Calculated properties

When the adsorbate reaction HCl* + O* ⟶ OH* + Cl* on the (111) surface of rhodium is calculated with harmonic transition-state theory on optB88-vdW//rev-vdW-DF2 (remark: the same calculation in rev-vdW-DF2 missed its lab check on barriers; no saddle, as the path falls straight to the products), the log10 of the forward rate constant in s⁻¹ (200 °C, per site at unit coverages) is 11.7, the log10 of the forward rate constant in s⁻¹ (300 °C, per site at unit coverages) is 11.6, the log10 of the forward rate constant in s⁻¹ (400 °C, per site at unit coverages) is 11.5 and the log10 of the backward rate constant in s⁻¹ (300 °C, per site at unit coverages) is 3.5.
When the decomposition of surface-bound CH₃C(CH₃)NH to surface-bound CH₃C(CH₃)N and hydrogen adatom on Mo(110) is calculated with harmonic transition-state theory on rev-vdW-DF2 (remark: this method missed its lab check on barriers), the log10 of the forward rate constant in s⁻¹ (200 °C) is 8.9, the log10 of the forward rate constant in s⁻¹ (300 °C) is 9.8, the log10 of the forward rate constant in s⁻¹ (400 °C) is 10.4, the log10 of the backward rate constant in s⁻¹ (300 °C, per site at unit coverages) is -0.8 and the log10 of the reaction probability per collision from the gas (300 °C) is 0.0.
When the decomposition of surface-bound SiHF₃ to surface-bound SiHF₂ and fluorine adatom on Ir(211) is calculated with harmonic transition-state theory on r²SCAN+rVV10//rev-vdW-DF2 (remark: the same calculation in rev-vdW-DF2 missed its lab check on barriers; it probably has a faster way to split; DFT didn't follow the whole path), the log10 of the forward rate constant in s⁻¹ (200 °C) is 5.1, the log10 of the forward rate constant in s⁻¹ (300 °C) is 6.2, the log10 of the forward rate constant in s⁻¹ (400 °C) is 7.1, the log10 of the backward rate constant in s⁻¹ (300 °C, per site at unit coverages) is 4.7 and the log10 of the reaction probability per collision from the gas (300 °C) is -5.7.
We ran harmonic transition-state theory on rev-vdW-DF2 on the reaction Ru(Me-amd)2(CO)2* + O* → Ru(Me-amd)(CO)2* + CH3NC(CH3)(O)NCH3* on Ru(10-15) (Me-amd: N,N'-dimethylacetamidinate) (remark: this method missed its lab check on barriers; a much lower path may exist; only an estimate, as no saddle converged; further bonds break past the saddle) and found that its log10 of the forward rate constant in s⁻¹ (200 °C, per site at unit coverages) is -13.1, its log10 of the forward rate constant in s⁻¹ (300 °C, per site at unit coverages) is -8.3, its log10 of the forward rate constant in s⁻¹ (400 °C, per site at unit coverages) is -4.9 and its log10 of the backward rate constant in s⁻¹ (300 °C, per site at unit coverages) is -10.6.
When the dissociation step CCHCHCC(ad) → CHCHCC(ad) + C(ad) on β-Mo₂N(001) with mixed Mo/N termination is calculated with harmonic transition-state theory on RPBE//rev-vdW-DF2, the log10 of the forward rate constant in s⁻¹ (200 °C) is 1.8, the log10 of the forward rate constant in s⁻¹ (300 °C) is 3.6, the log10 of the forward rate constant in s⁻¹ (400 °C) is 4.9 and the log10 of the backward rate constant in s⁻¹ (300 °C, per site at unit coverages) is 1.1.
We ran harmonic transition-state theory on r²SCAN+rVV10//rev-vdW-DF2 on the reaction CH3C(C)CH* → CH3C(C)C* + H* on Ni(111) (remark: the same calculation in rev-vdW-DF2 missed its lab check on barriers) and found that its log10 of the forward rate constant in s⁻¹ (200 °C) is 5.9, its log10 of the forward rate constant in s⁻¹ (300 °C) is 7.1, its log10 of the forward rate constant in s⁻¹ (400 °C) is 8.1 and its log10 of the backward rate constant in s⁻¹ (300 °C, per site at unit coverages) is 7.4.
We ran harmonic transition-state theory on RPBE//rev-vdW-DF2 on the elementary step SiI₃N(C(CH₃)(NCH(CH₃)₂))(CH(CH₃)₂)* → SiI₂N(C(CH₃)(NCH(CH₃)₂))(CH(CH₃)₂)* + I* over NiSi₂(111) with Si termination (remark: a lower, chelated state may have been missed; the barrier may be too low, as DFT didn't follow the whole path; the reactant is unbound in this method, so this means little) and found that its log10 of the forward rate constant in s⁻¹ (200 °C) is 7.3, its log10 of the forward rate constant in s⁻¹ (300 °C) is 8.2 and its log10 of the forward rate constant in s⁻¹ (400 °C) is 8.9.
When H* + MoH₂* → H₂* + MoH* on Si-terminated tetragonal MoSi₂(112) is calculated with harmonic transition-state theory on rev-vdW-DF2 (remark: this method missed its lab check on barriers; probably too high; only an estimate, as no saddle converged), the log10 of the forward rate constant in s⁻¹ (200 °C, per site at unit coverages) is 5.9, the log10 of the forward rate constant in s⁻¹ (300 °C, per site at unit coverages) is 7.8, the log10 of the forward rate constant in s⁻¹ (400 °C, per site at unit coverages) is 9.1 and the log10 of the backward rate constant in s⁻¹ (300 °C, per site at unit coverages) is 12.4.